Calculated properties

DFT-r2SCAN predicts that Y₅SbS₄ (Immm, orthorhombic) has an enthalpy of formation of -2.0 eV atom⁻¹.
DFT-r2SCAN gives Sn₃B₄O₉ (P2₁/c, monoclinic) an enthalpy of formation of -2.1 eV atom⁻¹.